Computed values

crystal  case  method  remark  result
indium zinc oxide (amorphous, 1 In per 3 Zn)  O atom (bonded to 1 In and 3 Zn at 1.96 to 2.12 Å), defect-free quenched configuration #2  LAK on r²SCAN geometries  such values missed their lab check; a learned potential made the glass  ¹⁷O NMR quadrupolar coupling parameter C_Q 2.91 MHz
amorphous In-Ga-Zn oxide (In:Ga:Zn = 2:1:1)  O atom (bonded to 2 In, 1 Ga and 1 Zn at 1.94 to 2.25 Å), defect-free, quenched sample 6  LAK on r²SCAN geometries  such values missed their lab check; a learned potential made the glass; the sign means little, as η is near 1  ¹⁷O NMR quadrupolar coupling parameter C_Q 1.95 MHz
amorphous indium gallium zinc oxide with an atomic ratio of In:Ga:Zn = 10:1:1  O atom (bonded to 3 In and 1 Ga at 1.87 to 2.49 Å), defect-free quenched configuration #4  r²SCAN with semicore states  such values missed their lab check; a learned potential made the glass  ¹⁷O NMR quadrupolar coupling parameter C_Q 2.95 MHz
amorphous indium gallium zinc oxide with an atomic ratio of In:Ga:Zn = 4:2:3  O atom (bonded to 2 In and 2 Zn; 2.49 Å from the defect) at an O vacancy holding one H (charge -1; as H on metal; the missing O was bonded to 3 In and 1 Zn; nearest metals In at 1.9 Å, In at 2.2 Å, In at 2.2 Å, In at 2.4 Å and Zn at 2.9 Å)  HSE06 on r²SCAN geometries  such values missed their lab check; a learned potential made the glass; it may ionize in a larger cell; metals trap two of the electrons, and in HSE06 such forms are almost never as stable as charge +1; the sign means little, as η is near 1  ¹⁷O NMR quadrupolar coupling parameter C_Q 3.06 MHz
amorphous InGaZnO4 of low density (4.75 g/cm³)  O atom (bonded to 1 In and 2 Zn; 2.31 Å from the defect) at an O vacancy (charge +2; the missing O was bonded to 1 In and 1 Ga; nearest metals In at 2.4 Å, Ga at 2.5 Å, In at 3.0 Å, Ga at 3.3 Å and Zn at 3.3 Å)  DFT-r2SCAN  such values missed their lab check; a learned potential made the glass; includes a lasting rearrangement of the glass  ¹⁷O NMR quadrupolar coupling parameter C_Q 4.55 MHz; EFG tensor asymmetry 0.56
amorphous indium gallium zinc oxide with an atomic ratio of In:Ga:Zn = 1:3:6  O atom (bonded to 1 Ga and 2 Zn; 2.88 Å from the defect) at interstitial H (charge -1; as H on metal; nearest metals Ga at 1.6 Å, Ga at 2.3 Å, Zn at 2.6 Å, Zn at 3.1 Å and Zn at 3.3 Å)  DFT-r2SCAN  such values missed their lab check; a learned potential made the glass; usually not the lowest form at this charge  ¹⁷O NMR quadrupolar coupling parameter C_Q 5.51 MHz; EFG tensor asymmetry 0.28
amorphous In-Ga-Zn oxide (In:Ga:Zn = 2:3:1)  O atom (bonded to 3 Ga and 1 Zn; to 2 Ga and 1 Zn without the defect; 3.01 Å from the defect) at interstitial H (charge -1; as H on metal; nearest metals Zn at 1.6 Å, Ga at 1.9 Å, Zn at 2.3 Å, Ga at 2.8 Å and Ga at 3.0 Å)  HSE06 on r²SCAN geometries  such values missed their lab check; a learned potential made the glass; usually not the lowest form at this charge  ¹⁷O NMR quadrupolar coupling parameter C_Q -2.31 MHz
amorphous indium gallium zinc oxide with an atomic ratio of In:Ga:Zn = 4:1:1  O atom (bonded to 3 In and 1 Zn; 2.98 Å from the defect) at an O vacancy (charge +2; the missing O was bonded to 2 In, 1 Ga and 1 Zn; nearest metals Ga at 2.3 Å, In at 2.3 Å, In at 2.5 Å, Zn at 2.7 Å and In at 3.6 Å)  DFT-r2SCAN  such values missed their lab check; a learned potential made the glass; includes a lasting rearrangement of the glass  ¹⁷O NMR quadrupolar coupling parameter C_Q 3.48 MHz; EFG tensor asymmetry 0.86
amorphous Ga-Zn oxide (Ga:Zn = 2:1)  O atom (bonded to 3 Ga; 2.93 Å from the defect) at an O vacancy (charge 0; the missing O was bonded to 2 Ga and 2 Zn; nearest metals Ga at 1.4 Å, Ga at 1.6 Å, Zn at 2.1 Å, Zn at 2.6 Å and Ga at 3.4 Å)  DFT-r2SCAN  such values missed their lab check; a learned potential made the glass  ¹⁷O NMR quadrupolar coupling parameter C_Q 5.77 MHz; EFG tensor asymmetry 0.19
amorphous In-Ga-Zn oxide (In:Ga:Zn = 5:1:3)  O atom (bonded to 2 In and 1 Zn; to 2 In and 2 Zn without the defect; 3.53 Å from the defect) at an O vacancy (charge +2; the missing O was bonded to 1 Ga and 2 Zn; nearest metals Zn at 2.4 Å, Zn at 2.5 Å, Ga at 2.7 Å, In at 2.9 Å and Ga at 3.4 Å)  DFT-r2SCAN  such values missed their lab check; a learned potential made the glass  ¹⁷O NMR quadrupolar coupling parameter C_Q 3.93 MHz; EFG tensor asymmetry 0.33
amorphous In-Ga-Zn oxide (In:Ga:Zn = 3:1:1)  O atom (neighbours In at 2.04 Å (which has 5 O), In at 2.08 Å (5 O), In at 2.11 Å (5 O); 2.85 Å from the defect) at an O vacancy holding one H (charge -1; as H on metal; the missing O was bonded to 2 In and 1 Zn; nearest metals In at 1.6 Å, In at 2.1 Å, In at 2.2 Å, Zn at 2.6 Å and Zn at 3.1 Å)  HSE06 on r²SCAN geometries  such values missed their lab check; a learned potential made the glass; it may ionize in a larger cell; metals trap two of the electrons, and in HSE06 such forms are almost never as stable as charge +1  ¹⁷O NMR quadrupolar coupling parameter C_Q 5.26 MHz; EFG tensor asymmetry 0.56
amorphous In-Ga oxide (In:Ga = 1:1)  O atom (bonded to 4 In; 3.54 Å from the defect) at an O vacancy holding one H (charge -1; as H on metal; the missing O was bonded to 4 In; nearest metals In at 2.1 Å, In at 2.3 Å, In at 2.3 Å, In at 2.6 Å and Ga at 3.1 Å)  LAK on r²SCAN geometries  such values missed their lab check; a learned potential made the glass; it may ionize in a larger cell; metals trap two of the electrons, and in HSE06 such forms are almost never as stable as charge +1  ¹⁷O NMR quadrupolar coupling parameter C_Q 2.00 MHz
indium gallium oxide (amorphous, 2 In per 1 Ga)  O atom (bonded to 2 In and 2 Ga; to 1 In and 2 Ga without the defect; 3.48 Å from the defect) at interstitial H (charge -1; as a hydroxyl; nearest metals Ga at 2.3 Å, In at 2.6 Å, Ga at 2.7 Å, In at 3.0 Å and Ga at 3.5 Å)  DFT-r2SCAN  such values missed their lab check; a learned potential made the glass; it may ionize in a larger cell; metals trap two of the electrons, and in HSE06 such forms are almost never as stable as charge +1; includes a lasting rearrangement of the glass; the sign means little, as η is near 1  ¹⁷O NMR quadrupolar coupling parameter C_Q 2.97 MHz; EFG tensor asymmetry 0.97
amorphous indium gallium zinc oxide with an atomic ratio of In:Ga:Zn = 1:1:4  O atom (bonded to 4 Zn at 1.93 to 2.02 Å), defect-free quenched configuration #1  r²SCAN with semicore states  such values missed their lab check; a learned potential made the glass  ¹⁷O NMR quadrupolar coupling parameter C_Q -2.65 MHz
amorphous indium gallium zinc oxide with an atomic ratio of In:Ga:Zn = 1:2:1  O atom (bonded to 2 Ga and 1 Zn at 1.84 to 1.98 Å), defect-free quenched configuration #3  LAK on r²SCAN geometries  such values missed their lab check; a learned potential made the glass  ¹⁷O NMR quadrupolar coupling parameter C_Q 4.78 MHz
gallium zinc oxide (amorphous, 1 Ga per 2 Zn)  O atom (bonded to 2 Ga and 1 Zn; 2.91 Å from the defect) at an O vacancy holding one H (charge -1; as H on metal; the missing O was bonded to 2 Ga and 2 Zn; nearest metals Ga at 1.8 Å, Zn at 2.6 Å, Zn at 2.8 Å, Zn at 3.3 Å and Zn at 3.4 Å)  LAK on r²SCAN geometries  such values missed their lab check; a learned potential made the glass; metals trap two of the electrons, and in HSE06 such forms are almost never as stable as charge +1; includes a lasting rearrangement of the glass  ¹⁷O NMR quadrupolar coupling parameter C_Q 4.25 MHz